Computed values

Formula & Symmetry & Case & Theory & Lowest optical phonon at the zone centre (negative if imaginary) [cm⁻¹] \\
\hline
Pb2Ge2PAs3 & C2 & on the lattice of Cd2Ge2PAs3 & DFT-PBEsol & 27.98 \\